| compound | space group | theory | volume per atom [A^3/atom] |
|---|---|---|---|
| CaCu₂O₄ | I4₁/a | r2SCAN+U | 10.9 |
| Sr₆Sn₂N | Fm-3m | r2SCAN | 32.8 |